amorphous In-Zn-O with In:Zn = 1:2, O atom (bonded to 4 In; 2.62 Å from the defect) at an O vacancy (charge +2; the missing O was bonded to 2 In and 2 Zn; nearest metals In at 2.4 Å, In at 2.4 Å, Zn at 2.5 Å, Zn at 2.5 Å and Zn at 2.8 Å) by LAK on r²SCAN geometries (remark: such values missed their lab check; a learned potential made the glass; includes a lasting rearrangement of the glass) -> ¹⁷O C_Q 2.23 MHz